Formula	System	Method	Remark	Result
2H-MoSe2	Mn replacing Mo (MnMo)	DD-RSH-CAM	-	nearest-neighbor Mn-Se distance (charge state -3) 2.60 Å; off-centre displacement of the Mn atom at charge -3 0.08 Å
aqueous reaction of HF2⁻ and NH4⁺ with Si(NHSiH3)(NH2)2-NH2 (a model cluster for Si3N4) that breaks the Si–N bond	associative mechanism, 3 additional explicit waters, preformed etchant complex at 1 mol/L	PBE0-D3(BJ)/SMD//B3LYP-D4	this method missed its lab check; ωB97M-V's Si-N barriers are far below those from measured etch rates	Gibbs free energy barrier at 25 °C (largest rise from the reactants or any preceding minimum) 30.5 kJ mol⁻¹; log10 of the pseudo-first-order Eyring rate constant per bond in s⁻¹ at 25 °C and 1 mol/L preassociated etchant 7.5